Rh(C2H4)2(acac) adsorbed on the (211) facet of rhodium precovered with 5.6 CH3 per square nanometre (1.78 nm² cell, acac: acetylacetonate) was studied in r2SCAN+rVV10//rev-vdW-DF2 (remark: the same calculation in rev-vdW-DF2 missed its lab check on clean surfaces; the slab's lower magnetic state isn't used; it binds differently on the clean surface), where its change in adsorption energy relative to the clean surface (positive = weaker binding) equals 1.81 eV. CH2CH2I on the Ir(111) surface at a hexafluoroacetylacetonate precoverage of 1.9 nm⁻² (1.61 nm² cell, hfac: hexafluoroacetylacetonate) was studied in r2SCAN+rVV10//rev-vdW-DF2 (remark: the same calculation in rev-vdW-DF2 missed its lab check on clean surfaces; the clean surface's cell may differ in width), where its change in adsorption energy relative to the clean surface (positive = weaker binding) equals 0.03 eV.